DFT results

At the scalar-relativistic LDA level, the fluorine–antimony neutral-atom pair in isolation (lowest electronic state obtained, classical binary collision, repulsive part of the potential only, energy in the centre-of-mass frame) (remark: not checked against measurements) shows a transport cross-section σ$_{tr}$ at E = 100 eV of 3.20 Å², a transport cross-section σ$_{tr}$ at E = 300 eV of 1.93 Å², a transport cross-section σ$_{tr}$ at E = 1000 eV of 0.952 Å² and a transport cross-section σ$_{tr}$ at E = 3000 eV of 0.443 Å².

According to RPBE on rescaled r²SCAN geometries, a substrate-free layer, 0.19 nm thick, parallel to the (100) plane of Mo$_3$Al (space group Pm$\bar{3}$n) (1 atomic layer, both faces Al/Mo-terminated) (remark: functionals differ widely on its moments) has a N(E$_F$) of 1.10 states/(eV atom).

According to unimolecular rate theory on PBE0-D3(BJ), gaseous CF3CHCHC(CF3)O (10 Pa mixed with 100 Pa of N$_2$) (remark: the same calculation in ωB97M-V missed its lab check on main-group rates; faster routes may be missing) has a log10 of the upper limit to the total single-step unimolecular decomposition rate in s⁻¹ at 100 °C of -21.9, a log10 of the upper limit to the total single-step unimolecular decomposition rate in s⁻¹ at 200 °C of -12.9, a log10 of the upper limit to the total single-step unimolecular decomposition rate in s⁻¹ at 300 °C of -7.1, a log10 of the upper limit to the total single-step unimolecular decomposition rate in s⁻¹ at 400 °C of -3.0 and a temperature at which the upper bound on the total single-step unimolecular decomposition rate constant reaches 0.01 s⁻¹ of 430 °C.

At the RPBE on rescaled r²SCAN geometries level, a substrate-free layer, 0.74 nm thick, parallel to the (111) plane of nickel monoaluminide (space group Pm$\bar{3}$m) (conduction along [10$\bar{1}$] at 300 K, ordered array of 7.1 nitrogen adatoms per nm² on the upper face of 9 atomic layers ending in aluminum on both sides) (remark: not checked against measurements) shows a ballistic conductance per unit width for a Fermi level shift of -0.2 eV of 3.34 G₀/nm, a ballistic conductance per unit width for a Fermi level shift of -0.1 eV of 4.31 G₀/nm, a ballistic conductance per unit width for a Fermi level shift of +0.1 eV of 4.62 G₀/nm and a ballistic conductance per unit width for a Fermi level shift of +0.2 eV of 4.39 G₀/nm.